With DFT-r2SCAN, we obtain for the recoil ejection of HfCl4 from the surface of a-HfO$_{2}$ with each replaced O exchanged for 2 Cl, 5.0 per nm², starting from the bare surface (collective outward-normal kick to HfCl$_{4}$ including bridging ligands, 1 Hf-O, 1 Hf-Cl and 1 Cl-Hf surface bonds, Hf 1.94 Å below the highest atom, 1.19 nm² cell, 0 K) (remark: not checked against measurements; a learned potential made the glass) a frozen-geometry removal energy E$_{rem}$ of neutral HfCl$_{4}$ of 3.89 eV.